Simulation summary

| Crystal | Symmetry | Theory | net magnetization [μB/atom] |
|---|---|---|---|
| CeTeCl | P4/nmm | r2SCAN+rVV10 | 0.0 |